DFT results

crystal & system & method & distance between the Cu-Cu neighbours that the load stretches most (at the highest stress) [Å] & radius of the largest void, to the nearest nucleus (at the highest stress) [Å] & largest lateral slip between neighbouring atoms (at the highest stress) [Å] \\
\hline
Σ = 5 (210) symmetric tilt boundary about [001] in fcc copper decorated with substitutional antimony & 0.14 nm² of boundary per Sb atom, tensile test along the boundary normal at T = 0 K, in-plane lattice constants held fixed, 30-site bicrystal, shortest in-plane dimension 3.6 Å, boundary separation 12 Å, zero strain at the length of the solute-free bicrystal & r2SCAN & 3.26 & 2.3 & 0.1 \\